Calculated properties

1. (0001)-oriented Zr$_5$S$_8$ surface in R$\bar{3}$m, #166, terminated by a half layer of Zr, with 3 S beneath: r2SCAN work function Φ 3.5 eV
2. GeIrSe in P2$_1$, #4, chlorine-on-selenium substitution, site 2a at 0.34 0.26 0.94: r²SCAN with HSE06 band edges (+/0) charge transition level above the VBM 0.74 eV, donor ionization energy (+/0) 0.61 eV, acceptor ionization energy (0/-) 0.87 eV, (0/-) charge transition level below the CBM 0.48 eV
3. K2LiAlH6 in R-3m, Li on Al's site, site 3a at 0 0 0: r²SCAN with HSE06 band edges (remark: further charges may be stable) (0/2-) charge transition level above the VBM 2.47 eV, (0/2-) charge transition level below the CBM 1.22 eV
4. cesium hydrogen sulfate (CsHSO4) in P21/c, (100) slab, outermost layer O, subsurface O and Cs, from the bulk band edges: r2SCAN E$_{vac}$ − E$_{CBM}$ 1.0 eV